Simulation summary

La4TiNb3VO15 [C2/m] was studied in DFT-r2SCAN, where its mass density equals 6.18 g/cc, its energy relative to competing phases equals 97 meV/atom, its crystal binding energy relative to isolated atoms equals 6.87 eV atom⁻¹ and its density of states at the Fermi level equals 0.13 per eV per atom. Ca4FeAl5Si6O24(OH)2 [Pm] was studied in r²SCAN+U, where its average volume per atom equals 10 Å³/atom. In the lab, In2Se3 (phase not stated) shows a band gap of 1.3 eV. Within DFT-HSE06, In<sub>2</sub>Se<sub>3</sub> [Cm] is found to have a calculated energy band gap of 1.0 eV. Within DFT-r2SCAN, YPaO<sub>4</sub> [I4<sub>1</sub>/amd] is found to have an average volume per atom of 13 Å³/atom. Within DFT-HSE06, K<sub>3</sub>As<sub>4</sub>OBr<sub>2</sub>Cl<sub>4</sub>F<sub>7</sub> [P1] is found to have an average volume per atom of 27 Å³/atom. Ca2YFe3O9 [P21/c] was studied in r²SCAN+U, where its mass density equals 4.87 g/cc and its energy relative to competing phases equals -2 meV/atom. Sc<sub>2</sub>FeC<sub>2</sub> [I4/mmm] was studied in DFT-r2SCAN, where its shear modulus equals 85 GPa and its Young's modulus (Y) equals 211 GPa. Within DFT-HSE06, ZnInGaSnO<sub>6</sub> [R3] is found to have a calculated energy band gap of 3.3 eV. TiTa<sub>4</sub>Al<sub>3</sub> [I4/mcm] was studied in DFT-r2SCAN, where its mass density equals 10.54 g/cc, its crystal binding energy relative to isolated atoms equals 6.19 eV atom⁻¹ and its density of states at the Fermi level equals 0.632 per eV per atom. Li<sub>12</sub>U<sub>3</sub>WN<sub>12</sub> [Im-3m] was studied in DFT-r2SCAN, where its E<sub>form</sub> equals -1.0 eV atom⁻¹. Within DFT-r2SCAN, Mo<sub>2</sub>NiP<sub>3</sub> [P6<sub>3</sub>/mmc] is found to have an E<sub>form</sub> of -0.7 eV atom⁻¹. Within DFT-r2SCAN, TiRu<sub>4</sub>BeSi<sub>2</sub> [I4<sub>1</sub>/amd] is found to have an average volume per atom of 12 Å³/atom. Within DFT-HSE06, Be<sub>2</sub>HfO<sub>4</sub> [C222] is found to have a calculated energy band gap of 4.0 eV. Within DFT-HSE06, Zn3TeS2 [Cc] is found to have a calculated energy band gap of 2.6 eV. Within DFT-PBEsol, Pt<sub>3</sub>InGa<sub>2</sub> [P6/mmm] is found to have an average volume per atom of 18 Å³/atom. TiTaO<sub>3</sub>N [P2<sub>1</sub>2<sub>1</sub>2<sub>1</sub>] was studied in DFT-r2SCAN, where its calculated smallest valence-to-conduction band separation at the same k-point equals 2.47 eV and its calculated band gap with SOC equals 2.41 eV. LiMo<sub>3</sub>N<sub>4</sub> [P6<sub>3</sub>/mmc] was studied in DFT-r2SCAN, where its E<sub>form</sub> equals -0.7 eV atom⁻¹. Within r²SCAN+rVV10, a (011)-oriented K<sub>2</sub>SnCl<sub>2</sub>F<sub>2</sub> surface [Pnma] is found to have a surface energy per unit area of 0.3 J/m^2. Within DFT-r2SCAN, the (0001) surface of Rh3Sn2Si [P-62m] is found to have a surface energy per unit area of 1.4 J/m^2. Within r²SCAN+rVV10, ordered SnTe<sub>0.5</sub>S<sub>0.5</sub> [Pmc2<sub>1</sub>] is found to have a mass density of 5.71 g/cc, an energy relative to competing phases of 43 meV/atom and a crystal binding energy relative to isolated atoms of 3.49 eV atom⁻¹. PdGe<sub>2</sub>O<sub>6</sub> [Pnnm] was studied in DFT-r2SCAN, where its a-axis lattice thermal conductivity at 300 K (r2SCAN, phonon BTE) equals 13.31 W m⁻¹ K⁻¹, its lattice thermal cond. κ<sub>latt</sub> ∥ b (T = 300 K, r2SCAN, Boltzmann eq.) equals 15.23 W m⁻¹ K⁻¹, its c-axis lattice thermal conductivity at 300 K from the Boltzmann transport equation with r2SCAN equals 31.95 W m⁻¹ K⁻¹, its phonon mean free path at 50% cumulative lattice thermal conductivity at 300 K (BTE, r2SCAN) equals 48.9 nm, its lattice contribution to the thermal conductivity at 300 K (directional average, single isotope per element, r2SCAN + BTE) equals 20.70 W m⁻¹ K⁻¹ and its 4ph scattering rate Γ<sub>4ph</sub> normalised by the total rate for heat-carrying modes at 300 K (BTE with r2SCAN force constants) equals 14.1 %. Bi<sub>8</sub>Se [P-3m1] was studied in r²SCAN+rVV10, where its plasma frequency anisotropy ω<sub>p</sub>,mid/ω<sub>p</sub>,max along the principal axes equals 1, its fraction of incident solar radiation absorbed by a flat surface equals 14 %, its T<sub>vis</sub> (daylight, 10 nm thick film) equals 17 %, its plasmonic figure of merit −ε′/ε″ at 633 nm equals 2.04, its reflectivity at 633 nm equals 87 % and its reflectance difference between polarizations at 633 nm equals 0 points. Within r²SCAN+rVV10, PdSnTe2 [I-42d] is found to have an E<sub>form</sub> of -0.2 eV atom⁻¹. Li<sub>16</sub>Cu<sub>5</sub>Al<sub>11</sub> [F-43m] was studied in DFT-r2SCAN, where its mass density equals 2.58 g/cc, its energy relative to competing phases equals 46 meV/atom, its crystal binding energy relative to isolated atoms equals 2.80 eV atom⁻¹ and its density of states at the Fermi level equals 0.23 per eV per atom.